With rMS-RPBEl, we obtain for NbIr₂Co [Ama2] (remark: doubtful: it includes the strain energy of another functional's geometry) a ΔE relative to Cmcm of 17.47 meV per atom.

Calculations on BrI [Cmcm] (Cmc2₁ starting structure) with r2SCAN+D3(BJ) yield a ΔE relative to Cmcm of -0.05 meV per atom.

With LDA, we obtain for InTe2 [P-3m1] (remark: doubtful: it includes the strain energy of another functional's geometry) a ΔE relative to Cmcm of 34.06 meV per atom.

With RPA@r2SCAN, we obtain for YC [P-6m2] a ΔE relative to Cmcm of 299.2 meV per atom.

With r2SCAN, we obtain for LaBi₂ [Cmce] (remark: doubtful: it includes the strain energy of another functional's geometry) a ΔE relative to Cmcm of -7.59 meV per atom.

Calculations on LiTaO₃ [P4/mbm] with LDA (remark: doubtful: it includes the strain energy of another functional's geometry) yield a ΔE relative to Cmcm of -120.1 meV per atom.

With WC, we obtain for NaHg [R-3m] (remark: doubtful: it includes the strain energy of another functional's geometry) a ΔE relative to Cmcm of 99.67 meV per atom.

With LDA, we obtain for SnSe [F-43m] (remark: doubtful: it includes the strain energy of another functional's geometry) a ΔE relative to Cmcm of 353.9 meV per atom.

Calculations on V3C [Pmmn] with AM05 (remark: doubtful: it includes the strain energy of another functional's geometry) yield a ΔE relative to Cmcm of 46.82 meV per atom.

With WC, we obtain for HfGe₂ [P6/mmm] (remark: doubtful: it includes the strain energy of another functional's geometry) a ΔE relative to Cmcm of 536.8 meV per atom.

Calculations on Hf₃Fe [Pnma] with LDA (VWN) (remark: doubtful: it includes the strain energy of another functional's geometry) yield a ΔE relative to Cmcm of 15.31 meV per atom.

With sX-LDA, we obtain for YPd [Pm-3m] (remark: doubtful: it includes the strain energy of another functional's geometry) a ΔE relative to Cmcm of 52.64 meV per atom.

With RPA@r2SCAN, we obtain for IrSn [Cmcm] a ΔE relative to Cmcm of -2.10 meV per atom.

Calculations on NTe [Cmcm] (initial structure: P21/c) with HSE06 (remark: doubtful: it includes the strain energy of another functional's geometry) yield a ΔE relative to Cmcm of 2.78 meV per atom.

Calculations on BaCuZn₂ [R3m] with HSE06 (remark: doubtful: it includes the strain energy of another functional's geometry) yield a ΔE relative to Cmcm of 11.62 meV per atom.

Calculations on BaPdSn₂ [Pnma] with PET-MAD-S 1.6 (machine-learned potential) yield a ΔE relative to Cmcm of 115.8 meV per atom.

Calculations on O [Cmcm] (started as P-1) with HSE06+D3(BJ) yield a ΔE relative to Cmcm of 0.00 meV per atom.

Calculations on CaZn [P4/mmm] with vdW-DF3-opt2 (remark: doubtful: it includes the strain energy of another functional's geometry) yield a ΔE relative to Cmcm of -1.28 meV per atom.

With BEEF-vdW, we obtain for LaGe [P6₃/mmc] (starting from the NiAs-type structure) (remark: doubtful: it includes the strain energy of another functional's geometry) a ΔE relative to Cmcm of 353.4 meV per atom.

With LDA, we obtain for BaIrGa₂ [R-3m] (remark: doubtful: it includes the strain energy of another functional's geometry) a ΔE relative to Cmcm of 35.43 meV per atom.

With LDA, we obtain for CuAl [Pm-3m] (remark: doubtful: it includes the strain energy of another functional's geometry) a ΔE relative to Cmcm of 34.22 meV per atom.

With mBEEF, we obtain for TiCoCu [P4/nmm] (remark: doubtful: it includes the strain energy of another functional's geometry) a ΔE relative to Cmcm of 1.87 meV per atom.

With SOGGA11, we obtain for PbFBr [Cmcm] (initial structure: P21/m) (remark: doubtful: it includes the strain energy of another functional's geometry) a ΔE relative to Cmcm of 0.16 meV per atom.